{"formula": "In in place of one Cu atom in the top plane of the Cu(110) surface", "xc": "r2SCAN+rVV10 on rescaled rev-vdW-DF2 geometries", "remark": "the same calculation in rev-vdW-DF2 missed its lab check on pure metals", "substitution energy of In for Cu (In referenced to gas-phase InH3 minus 3/2 H2, Cu to solid Cu) [eV]": -2.99, "segregation energy ΔE_seg referenced to a like site 3.7 Å beneath the surface (negative values favour this site) [eV]": -1.31}
{"formula": "Br in place of one Si atom in the top plane of the Co/Si-terminated CoSi(100) surface", "case": "Br relaxes off the site", "xc": "rev-vdW-DF2", "remark": "this method missed its lab check on pure metals; the clean slab may be magnetic", "energy to replace one silicon atom with bromine, referred to gaseous HBr less half a molecule of H2 and to solid silicon [eV]": 0.02}
{"formula": "δ-Ni2Si(100) slab in which one Ni atom 0.7 Å below the Ni-terminated surface is replaced by In", "case": "axes b < a < c, In relaxes off the site", "xc": "rev-vdW-DF2", "remark": "this method missed its lab check on pure metals; the clean slab may be magnetic", "substitution energy of In for Ni (In referenced to gas-phase InH3 minus 3/2 H2, Ni to ferromagnetic bulk Ni) [eV]": -2.10}
{"formula": "oxygen incorporated at one Al lattice site 4.0 Å beneath the Al3Ti(110) surface (Al-terminated)", "case": "O relaxes off the site", "xc": "RPBE on rescaled rev-vdW-DF2 geometries", "remark": "the same calculation in rev-vdW-DF2 missed its lab check on pure metals", "E_f(O_Al) referenced to H2O(g) − H2(g) and solid Al [eV]": 1.22}